As DB with one Al, one Ga and one In back bond near the Al2O3/As-terminated In0.5Ga0.5As(001) interface, 0.8 Å into the In0.5Ga0.5As from interface 2, the lower As-terminated (001) face of In0.5Ga0.5As against Al2O3 by hybrid DFT (HSE06) (remark: one site in one model; the carrier is trapped on other atoms nearby; this method missed its lab check) => A_iso(75As) of the atom with the highest spin population, q = 0 403.4 MHz